- ScAlN2 (space group P4/mmm), (110) surface, 4.3 Å slab: PET-MAD-S 1.6+D3(BJ) (machine-learned potential) γ_surf 1.57 J/m^2
- Sn4Ge3 (space group C2/m), (001) surface, 18.4 Å slab: GGA-PBEsol γ_surf 0.42 J/m^2
- hexagonal close-packed La, (10-10) surface, 15.9 Å slab: PET-OMat-S (machine-learned potential) γ_surf 0.63 J/m^2
- NbMnGe4 (space group C2/m), (100) surface, 16.8 Å film: GGA-PBE γ_surf 0.84 J/m^2